{"formula": "TaIrCoAl", "sg": "R3m", "xc": "rev-vdW-DF2", "highest spin magnetic moment among all atomic sites [Bohr magnetons]": 1.240}
{"formula": "stannite CFTS", "case": "(100) slab, d_slab = 13.5 Å", "xc": "HSE03", "remark": "not the ground state", "highest spin magnetic moment among all atomic sites [Bohr magnetons]": 3.570}
{"formula": "FeTaZr2", "case": "(110) thin film, ≈9-Å-thick layer", "xc": "DFT-PBEsol", "remark": "doubtful", "highest spin magnetic moment among all atomic sites [Bohr magnetons]": 0.000}
{"formula": "pyroxene CoGe2O6Sr", "case": "(001) slab, d_slab = 5.3 Å", "xc": "DFT-r2SCAN", "remark": "doubtful: the result may have an error that comes from the set-up or the analysis", "highest spin magnetic moment among all atomic sites [Bohr magnetons]": 2.575}
{"formula": "MnO4Ti", "sg": "P2/c, monoclinic", "case": "(001) slab, d_slab = 9.7 Å", "xc": "DFT (LDA)", "remark": "not the ground state", "highest spin magnetic moment among all atomic sites [Bohr magnetons]": 2.809}
{"formula": "CoIrSiTi", "sg": "F-43m, cubic", "xc": "r²SCAN-L", "remark": "not the ground state", "highest spin magnetic moment among all atomic sites [Bohr magnetons]": 1.526}
{"formula": "Ca2MnO4 (dicalcium manganate)", "case": "(010) thin film, around 14 Å in thickness, indices relative to the ordered structure's axes, outermost Ca exchanged for Pb", "xc": "HSEsol", "highest spin magnetic moment among all atomic sites [Bohr magnetons]": 2.836}
{"formula": "LuO4Y", "case": "(010) thin film, around 7 Å in thickness, indices relative to the ordered structure's axes, outermost Lu exchanged for Dy", "xc": "DFT-PBEsol", "highest spin magnetic moment among all atomic sites [Bohr magnetons]": 4.771}
{"formula": "Cl6K2NaU", "sg": "Fm-3m, cubic", "xc": "PBEsol+U", "highest spin magnetic moment among all atomic sites [Bohr magnetons]": 2.953}
{"formula": "MgOsO4", "case": "(010) film, about 13 Å thick ({110} on the underlying tetragonal axes), with Se for the outermost O", "xc": "DFT-PBEsol", "remark": "doubtful: the result may have an error that comes from the set-up or the analysis", "highest spin magnetic moment among all atomic sites [Bohr magnetons]": 0.700}
{"formula": "BaCoTe2O8", "sg": "C2/m", "xc": "DFT-PBEsol", "highest spin magnetic moment among all atomic sites [Bohr magnetons]": 2.446}
{"formula": "Hf2VS6", "sg": "R-3", "case": "sheet, 2 layers", "xc": "HSE06+D3(BJ)", "highest spin magnetic moment among all atomic sites [Bohr magnetons]": 1.045}
{"formula": "BaMnP2Se8", "sg": "P-3, trigonal", "xc": "DFT-r2SCAN", "highest spin magnetic moment among all atomic sites [Bohr magnetons]": 3.419}
{"formula": "chalcopyrite zinc silicon phosphide", "sg": "I-42d, tetragonal", "case": "Hf at the Zn position, sublattice concentration 1/8", "xc": "BEEF-vdW", "highest spin magnetic moment among all atomic sites [Bohr magnetons]": 0.695}
{"formula": "CrF4Na2", "sg": "P2_1/c, monoclinic", "xc": "DFT (LDA)", "highest spin magnetic moment among all atomic sites [Bohr magnetons]": 3.969}
{"formula": "Mn2NiO8", "sg": "P-3, trigonal", "xc": "DFT-HSE06", "highest spin magnetic moment among all atomic sites [Bohr magnetons]": 1.635}